DFT results

crystal; space group; system; method; remark; result
monoclinic (P21/c) ZrO2; -; clamped to the polar phase's (001) plane at +3% biaxial strain, in its own lowest orientation; HSE06 on r2SCAN+rVV10 geometries; not checked against measurements; "highest occupied level relative to that of the polar Pca2_1 film, aligned at the anions 0.02 eV; CBM position referenced to the CBM of the polar Pca21 film, using anion alignment -0.30 eV"
the gas-phase dissociative ionization e⁻ + GaMe(AsH3) → Ga(AsH3)⁺ + CH3 + 2 e⁻; -; -; r2SCAN-D4//ωB97X-D3(BJ); not checked against measurements; thermochemical onset at 0 K 7.93 eV
SiH2 adsorbed on Si-terminated Mo3Si(110); -; -; optB88-vdW//rev-vdW-DF2; the same calculation in rev-vdW-DF2 missed its lab check; energy of formation from SiH₄(g) and H₂(g) -0.86 eV
decomposition of surface-bound Al(CH₃)₂ClF to surface-bound Al(CH₃)ClF and CH₃ on aluminum-terminated Al₃Ti(110); -; -; RPBE//rev-vdW-DF2; this method puts whole depositions too far uphill; ΔE of reaction with adsorbates at infinite separation 0.05 eV
MoOCl₄ on CH₃-precovered Mo(110) (7.1 CH₃/nm²); -; 1.12 nm² surface supercell; r2SCAN+rVV10//rev-vdW-DF2; "the same calculation in rev-vdW-DF2 missed its lab check on clean surfaces; the layer rearranges into a higher form than its reference, and a lower one may exist; an adsorbed state may be short-lived; it may split as it lands"; adsorption energy difference from the bare surface (positive if weaker) 3.13 eV
amorphous In-Ga-Zn oxide (In:Ga:Zn = 5:1:6); -; "10 non-hydroxyl O atoms (those within 4 Å of the defect) at interstitial H (charge +1; as a hydroxyl; nearest metals Zn at 2.5 Å, In at 2.5 Å, Ga at 2.6 Å, Zn at 2.7 Å and Zn at 3.0 Å)"; r2SCAN; "not checked against measurements; a learned potential made the glass; includes a lasting rearrangement of the glass; without the cell's charged background, about 0.2 eV higher per unit of positive charge"; mean initial-state ΔE_B(O 1s) relative to the same atoms with no defect 0.06 eV
Sn_i in a-SiN:H ([H] = 20 at.%); -; net charge +1, mean of per-cell minimum-energy sites; r2SCAN; "this method missed its lab check; the glass is a bond-switching model; the guest binds to a flaw of the glass in some cells"; distance from Sn to its nearest neighbor 2.30 angstrom
alpha-Al₂O₃; -; Irᵢ defect, total spin moment of 1 μB in the 0 charge state and 0 μB in the -1 charge state, with a metastable structure in the 0 charge state; DD-r2SCAN; "one charge is never the lowest (negative U); such values missed their lab check"; "spectral width of the emission at T = 0 K (e⁻ capture, initial q = 0) 0.54 eV; photoluminescence linewidth at 0 K for recombination of a valence-band hole with the defect in charge state -1 0.58 eV"
one-OH-one-H-per-dimer Si(100)-(2×1) with all OH on the same side of the row, after 2.5 nm⁻² of the OH is displaced by F; -; removal of one surface atom as SiF(g), surface unit cell of 1.18 nm²; RPBE//r2SCAN+rVV10; "not checked against measurements; an upper bound"; lowest-energy removal cost among the sites examined, any ligands taken off the surface 5.25 eV
free-standing (011) slab of nonpolar orthorhombic (Pbcn) Hf₀.₅Zr₀.₅O₂ with 12 cation layers; -; orientation given in the axes of a 4.9 × 5.7 × 5.2 Å cell, Hf planes alternating with Zr planes, both faces clean; r2SCAN on r2SCAN+rVV10 geometries; not checked against measurements; "E_surf (mean of both faces) 1.7 J m-2; energy with respect to the bulk monoclinic (P21/c) phase 450.5 meV per cation; bulk energy of the parent phase with respect to monoclinic P21/c bulk 107.4 meV per cation; magnitude of the vacuum-level step across the film 0.39 eV"
bare Cu(111) surface; -; full inhibitor layer of butanethiol (bound by BuSH → C4H9S* + ½ H2), lateral cell area 1.48 nm², 6.1 molecules per square nanometre; r2SCAN+rVV10; -; Φ 2.96 eV
one Rh atom on unsupported perfect graphene; -; adsorption geometry, 72-atom sheet under periodic boundary conditions; r2SCAN+rVV10; -; electron work function at the surface on the atom's side 3.91 eV
gas-phase reaction GeMe3(NHiPr) → GeMe3(NH2) + propene; -; -; ωB97M-V//PBE0-D3(BJ); not checked against measurements; "reaction enthalpy at 298 K 65.0 kJ/mol; ΔG (298 K, 1 bar) 11 kJ/mol; ΔG (500 K, 1 bar) -27 kJ/mol; ΔG (700 K, 1 bar) -66 kJ/mol"
bare Ru(0001) surface; -; band of the scissor of NH2 bonded to N and Ru (one mode per cell) at the reacting site after the step N2H4 → NHNH2* + H* (N2H4 dissociates at a bond to H), 1.0 nm² supercell; PBEsol; "not checked against measurements; the product may have lower forms"; I_IR per cell (E ⊥ surface) 21 km/mol
the gas-phase dissociative electron attachment e⁻ + AlF(NH2)2 → Al(NH2)2 + F⁻; -; -; CCSD(T)//ωB97X-D3(BJ); not checked against measurements; thermochemical onset at 0 K 3.57 eV
single-layer NbOI₂ sheet with the NbOI₂-type lattice; -; at +2% strain along the metal-oxygen chain axis with the other axis held, in a form with the cell's two metals shifted opposite ways, on the polar form's lattice; PBEsol; not checked against measurements; energy change on going from the polar form to this one 5.31 meV per 8-atom cell
H₂SO₄ attack on a Si(OH)₃-OSiH₃ cluster representing SiO₂ with Si–O bond rupture in aqueous medium; -; microsolvated by 3 additional H2O, c(preassociated etchant) = 1 mol/L, associative path; PBE0-D3(BJ)/SMD//B3LYP-D4; "this method missed its lab check; in ωB97M-V/SMD it lies below a neighboring minimum, so is no barrier from that side"; free energy of TS1 with respect to the isolated reactants at 25 °C (Si–O formation with 2 H transfers) 59.3 kJ/mol
PtSi; Pnma; free-standing 0.46 nm diameter [010] nanowire, 4 atoms per repeat, as Pt2Si2; PBEsol + non-self-consistent spin-orbit coupling on rescaled r2SCAN geometries; "the relaxation wasn't fully converged; functionals differ widely on its moments; its moments gain little, and may vanish with more k-points"; g(E_F), electronic density of states per atom at the Fermi level 1.28 states/(eV atom)
first transition state in the aqueous cleavage of the Si-Si bond of Si(SiH3)F2-SiH3 (a cluster model of silicon) by HF; -; "2 further explicit waters, etchant at 1 mol/L, associative path; at this point: Si-F forms and H transfer"; B3LYP-D4/C-PCM; -; "Si–Si distance to the leaving group 2.343 angstrom; imaginary frequency (absolute value) 158 cm⁻¹; forming Si–F bond distance 2.255 angstrom; angle of the bond being formed to the leaving-group bond 77 °"
[Pb(HO₂)(OH)(H₂O)₂] in water; -; "distorted seesaw, singlet, ligand bound by 1 O, protonated at O; ligand, in any protonation state: peroxide"; ωB97M-V/SMD//B3LYP-D4 with no outer waters; -; "Pb–ligand Wiberg bond order (O donor) 0.46; WBO(Pb–OH) 0.51; lowest Pb–OH2 Wiberg bond index 0.17; maximum Pb–OH₂ Wiberg bond index 0.19"
isolated slab with 6 metal-atom layers built from bulk P42/nmc HfO₂ in the (110) orientation; -; clean surfaces, (1×2) surface unit cell, relaxed under symmetry constraints, indices of the 3.6 × 3.6 × 5.2 Å bulk cell; r2SCAN+rVV10; "not checked against measurements; keeps its phase only while its symmetry is held"; "mean bond distance from surface O to its 2 nearest-neighbor cations 1.97 angstrom; ⟨q_Bader⟩ of surface O_2c -1.23 e; mean bond distance from surface O to its 4 nearest-neighbor cations 2.24 angstrom; ⟨q_Bader⟩ of surface O_4c -1.37 e"
amorphous mixed oxide of indium, gallium and zinc in the atomic proportions 2:1:1; -; "H atom (neighbours In at 1.88 Å (which has 4 O), In at 2.19 Å (5 O); nearest O at 2.73 and 2.89 Å) at an O vacancy holding one H (charge +1; as H on metal; the missing O was bonded to 4 In; nearest metals In at 2.0 Å, In at 2.3 Å, In at 2.5 Å, In at 2.7 Å and In at 3.6 Å)"; LAK on r2SCAN geometries; "such values missed their lab check, which had only other elements; a learned potential made the glass"; "²H QCC (C_Q) 0.044 MHz; asymmetry parameter η of the electric field gradient tensor 0.35"
SiH₂Cl* → SiHCl* + H* on the Si-terminated NiSi₂(111) surface; -; -; rev-vdW-DF2; not checked against measurements; ΔE of reaction with adsorbates at infinite separation 0.07 eV
O-vacancy defect near the interface of an amorphous SiO₂ film on amorphous InGaZnO₄ (model #2); -; 0.5 Å into the amorphous InGaZnO4 from interface 2, total charge 0, reaction: among the atoms of the O vacancy + H2, a step that breaks In-Si, Zn-O and H-H and forms In-O, In-O, In-O, In-H, Zn-O, Zn-O and Si-H; r2SCAN+rVV10; "one path at one site in one model; not checked against measurements"; "energy of the initial state with respect to the neutral site plus free H₂ 0.24 eV; final-state energy on the reaction path, measured from the unreacted neutral site and isolated H₂ -0.75 eV"